{"formula": "orthorhombic mercuric sulfide", "sg": "Pmmn", "case": "at the lattice parameters of HgSe", "xc": "DFT (r2SCAN)", "calculated VBM–CBM gap [eV]": 0.43, "measured": "unstrained HgS (phase not stated): band gap = 2.0 eV (pigment vermilion)"}
{"formula": "monoclinic ZrHf2S6", "sg": "Cm", "case": "+1% [100] uniaxial strain", "xc": "r2SCAN0", "calculated VBM–CBM gap [eV]": 2.71}
{"formula": "tetragonal SnCu2Au2Sb", "sg": "I4mm", "case": "under biaxial strain of +2% in the (001) plane, other dimensions fixed", "xc": "hybrid DFT (HSE06)", "calculated VBM–CBM gap [eV]": 0.00}
{"formula": "IrPt", "sg": "Pmma", "case": "on the lattice of CoPt", "xc": "hybrid DFT (HSE06)", "calculated VBM–CBM gap [eV]": 0.00}